At the transition-state theory on HSE06-D3(BJ)//r2SCAN+rVV10 level, the reaction O-[C6H11]* + Ru(EtCp)2 → O-Ru(EtCp)* + [C6H11]EtCp (Ru(EtCp)2 = bis(ethylcyclopentadienyl)ruthenium) at a full inhibitor layer of 3-hexyne (bound by hexyne + H* → C6H11*; 2.5 per nm²), less one molecule per cell, on amorphous HfO2 with 6.7×10¹⁴ OH/cm² (supercell area 1.19 nm², p_gas = 10 Pa) (remark: not checked against measurements; crowded by its periodic images; one patch of a glass that a learned potential made; with estimated vibrations) shows a log10 of the site-normalised net rate (s⁻¹) at 150 °C, parallel reactions not considered of -34.6, a log10 of the site-normalised net rate (s⁻¹) at 250 °C, parallel reactions not considered of -28.4 and a log10 of the site-normalised net rate (s⁻¹) at 350 °C, parallel reactions not considered of -24.1. At the transition-state theory on optB88-vdW//r2SCAN+rVV10 level, the reaction [C4H12NSi]* + Ru(dmbd)(CO)3 → [C4H12NSi]Ru(dmbd)(CO)2* + CO (Ru(dmbd)(CO)3 = tricarbonyl(2,3-dimethylbutadiene)ruthenium) at a full inhibitor layer of bis(dimethylamino)dimethylsilane (bound by SiMe2(NMe2)2 + H* → SiC4H12N* + C2H7N; 2.1 per nm²), less one molecule per cell, on amorphous SiO2 with 4.1 OH per nm² (1.45 nm² cell, gas at 10 Pa) (remark: not checked against measurements; a higher saddle may lie on the way; an unconfirmed saddle; one patch of a glass that a learned potential made; the reference layer relaxed to a lower form; the slab has a lower form; with estimated vibrations) shows a log10 of the site-normalised net rate (s⁻¹) at 150 °C, parallel reactions not considered of -17.0, a log10 of the site-normalised net rate (s⁻¹) at 250 °C, parallel reactions not considered of -14.4 and a log10 of the site-normalised net rate (s⁻¹) at 350 °C, parallel reactions not considered of -12.7. According to transition-state theory on optB88-vdW//r2SCAN+rVV10, the reaction [C4H9S]* + Mo(NtBu)2(NMe2)2 → NMe2* + [C4H9S]Mo(NtBu)2(NMe2) (Mo(NtBu)2(NMe2)2 = bis(tert-butylimido)bis(dimethylamido)molybdenum) at a full inhibitor layer of butanethiol (bound by BuSH → C4H9S* + ½ H2; 5.6 per nm²), less one molecule per cell, on clean (100)-oriented TiN surface (supercell area 1.78 nm², p_gas = 10 Pa) (remark: not checked against measurements; from a constrained structure, not a true saddle; its electronic state is in doubt; the final products' energy is unknown; the reference layer relaxed to a lower form; with estimated vibrations) has a log10 of the site-normalised net rate (s⁻¹) at 150 °C, parallel reactions not considered of -68.3, a log10 of the site-normalised net rate (s⁻¹) at 250 °C, parallel reactions not considered of -56.6 and a log10 of the site-normalised net rate (s⁻¹) at 350 °C, parallel reactions not considered of -48.7. According to transition-state theory on rev-vdW-DF2//r2SCAN+rVV10, the reaction C4H10N* → C4H9* + HN* at a full inhibitor layer of butylamine (bound by BuNH2 → C4H10N* + ½ H2; 6.1 per nm²) on bare (111) face of copper (1.48 nm² surface unit cell) (remark: r2SCAN+rVV10 missed its lab check on layers' densities and losses; the product can fall back, so it assumes a further step that takes 1 s; the products may lie far above their lowest places; with estimated vibrations) has a log10 of the site-normalised net rate (s⁻¹) at 150 °C, parallel reactions not considered of -17.7, a log10 of the site-normalised net rate (s⁻¹) at 250 °C, parallel reactions not considered of -14.4, a log10 of the site-normalised net rate (s⁻¹) at 350 °C, parallel reactions not considered of -12.1 and a log10 of the site-normalised net rate (s⁻¹) at 450 °C, parallel reactions not considered of -10.4. According to transition-state theory on HSE06-D3(BJ)//r2SCAN+rVV10, the reaction N-H* + HfCpCl3 → N-HfCl3* + CpH (HfCpCl3 = trichloro(cyclopentadienyl)hafnium) on a-Si3N4 with 4.3 NH2/nm² and 4.3 NH/nm² (supercell area 1.16 nm², p_gas = 10 Pa) (remark: r2SCAN+rVV10 missed its lab check on sticking probabilities; its edge-sharing tetrahedra may be unusually reactive; one patch of a glass that a learned potential made; the slab has a lower form; with estimated vibrations) has a log10 of the site-normalised net rate (s⁻¹) at 150 °C, parallel reactions not considered of -8.2, a log10 of the site-normalised net rate (s⁻¹) at 250 °C, parallel reactions not considered of -4.9, a log10 of the site-normalised net rate (s⁻¹) at 350 °C, parallel reactions not considered of -4.6 and a log10 of the site-normalised net rate (s⁻¹) at 450 °C, parallel reactions not considered of -4.4. At the transition-state theory on r2SCAN+rVV10 level, the reaction MoCl5 → MoCl4* + Cl* at a full inhibitor layer of acetylacetone (enol) (bound by Hacac → C5H7O2* + ½ H2; 2.5 per nm²) on bare (0001) face of ruthenium (supercell area 1.57 nm², p_gas = 10 Pa) (remark: not checked against measurements; from a constrained structure, not a true saddle; the adsorbed precursor is ionized, so this holds only at about one per cell; the inhibitors move aside, over an unknown barrier; the rate leaves out the wait in a deeper state, so may be far too fast; the top may be a constrained point on the way into the layer; with estimated vibrations) shows a log10 of the site-normalised net rate (s⁻¹) at 250 °C, parallel reactions not considered of 4.1, a log10 of the site-normalised net rate (s⁻¹) at 400 °C, parallel reactions not considered of 4.1 and a log10 of the site-normalised net rate (s⁻¹) at 550 °C, parallel reactions not considered of 4.0. At the transition-state theory on rev-vdW-DF2//r2SCAN+rVV10 level, the reaction PhPO3H2 → PC6H6O3* + H* (PhPO3H2 = phenylphosphonic acid) on amorphous Al2O3 with 7.2 OH per nm² (1.11 nm² cell, gas at 10 Pa) (remark: this method missed its lab check on sticking probabilities; includes a surface proton's move; no saddle was found; one patch of a glass that a learned potential made; the product can fall back, so it assumes a further step that takes 1 s; the slab has a lower form) shows a log10 of the site-normalised net rate (s⁻¹) at 150 °C, parallel reactions not considered of 4.3, a log10 of the site-normalised net rate (s⁻¹) at 250 °C, parallel reactions not considered of 4.3, a log10 of the site-normalised net rate (s⁻¹) at 350 °C, parallel reactions not considered of 3.3 and a log10 of the site-normalised net rate (s⁻¹) at 450 °C, parallel reactions not considered of 0.8. According to transition-state theory on rev-vdW-DF2//r2SCAN+rVV10, the reaction Hf(NMe2)4 → C8H23HfN4* + H* (by C-H scission; Hf(NMe2)4 = tetrakis(dimethylamido)hafnium) at a full inhibitor layer of N,N-dimethylaniline (bound by PhNMe2 → C8H10N* + ½ H2; 2.0 per nm²), less one molecule per cell, on bare W(110) (1.48 nm² cell, gas at 10 Pa) (remark: not checked against measurements; assumes that the H is carried off; with estimated vibrations) has a log10 of the site-normalised net rate (s⁻¹) at 150 °C, parallel reactions not considered of -1.3, a log10 of the site-normalised net rate (s⁻¹) at 250 °C, parallel reactions not considered of -2.4 and a log10 of the site-normalised net rate (s⁻¹) at 350 °C, parallel reactions not considered of -3.0. According to transition-state theory on HSE06-D3(BJ)//r2SCAN+rVV10, the reaction O-H* + Mo(NMe2)4 → O-Mo(NMe2)3* + HNMe2 (with further changes of bonds; Mo(NMe2)4 = tetrakis(dimethylamido)molybdenum) on amorphous Ta2O5 with 4.7×10¹⁴ OH/cm² (supercell area 1.27 nm², p_gas = 10 Pa) (remark: r2SCAN+rVV10 missed its lab check on sticking probabilities; a spin crossing wasn't calculated; its electronic state is in doubt; one patch of a glass that a learned potential made; other bonds change too; the path was followed in a higher electronic state; the slab has a lower form; with estimated vibrations) has a log10 of the site-normalised net rate (s⁻¹) at 150 °C, parallel reactions not considered of 1.7, a log10 of the site-normalised net rate (s⁻¹) at 250 °C, parallel reactions not considered of 1.1, a log10 of the site-normalised net rate (s⁻¹) at 350 °C, parallel reactions not considered of 0.7 and a log10 of the site-normalised net rate (s⁻¹) at 450 °C, parallel reactions not considered of 0.4. At the transition-state theory on r2SCAN+rVV10 level, the reaction [O]* + MoO2Cl2 → Cl* + [O]MoO2Cl* at a full inhibitor layer of CF3COOH (bound by CF3COOH → C2OF3* + O* + ½ H2; 3.9 per nm²) on bare Mo(110) (1.54 nm² cell, gas at 10 Pa) (remark: not checked against measurements; the product can fall back, so it assumes a further step that takes 1 s; with estimated vibrations) shows a log10 of the site-normalised net rate (s⁻¹) at 250 °C, parallel reactions not considered of -12.0, a log10 of the site-normalised net rate (s⁻¹) at 400 °C, parallel reactions not considered of -9.9 and a log10 of the site-normalised net rate (s⁻¹) at 550 °C, parallel reactions not considered of -10.5. According to transition-state theory on rev-vdW-DF2//r2SCAN+rVV10, the reaction O-[C4H12NSi]* + HfCl4 → O-HfCl3* + [C4H12NSi]Cl* at a full inhibitor layer of bis(dimethylamino)dimethylsilane (bound by SiMe2(NMe2)2 + H* → SiC4H12N* + C2H7N; 2.0 per nm²) on amorphous TiO2 with 4.1 OH per nm² (1.46 nm² cell, gas at 10 Pa) (remark: not checked against measurements; one patch of a glass that a learned potential made; the product can fall back, so it assumes a further step that takes 1 s; with estimated vibrations) has a log10 of the site-normalised net rate (s⁻¹) at 150 °C, parallel reactions not considered of -7.5, a log10 of the site-normalised net rate (s⁻¹) at 250 °C, parallel reactions not considered of -8.7 and a log10 of the site-normalised net rate (s⁻¹) at 350 °C, parallel reactions not considered of -9.6. According to transition-state theory on rev-vdW-DF2//r2SCAN+rVV10, the reaction O-H* + Hf(MeCp)2Me(OMe) → O-Hf(MeCp)2(OMe)* + CH4 (Hf(MeCp)2Me(OMe) = methoxo(methyl)bis(methylcyclopentadienyl)hafnium) on model native oxide of W: a-WO3, 4.1 OH nm⁻² (supercell area 1.46 nm², p_gas = 10 Pa) (remark: this method missed its lab check on sticking probabilities; an approximate top, which may be no true saddle; one patch of a glass that a learned potential made) has a log10 of the site-normalised net rate (s⁻¹) at 150 °C, parallel reactions not considered of 4.1, a log10 of the site-normalised net rate (s⁻¹) at 250 °C, parallel reactions not considered of 3.9, a log10 of the site-normalised net rate (s⁻¹) at 350 °C, parallel reactions not considered of 3.4 and a log10 of the site-normalised net rate (s⁻¹) at 450 °C, parallel reactions not considered of 2.7.